First-principles data

trigonal Al2CuPt2 (P3m1, trigonal), at the lattice parameters of Ni2CuAl2 by DFT (LDA) → N(E) within ~0.2 eV of E_F 0.388 states/eV per atom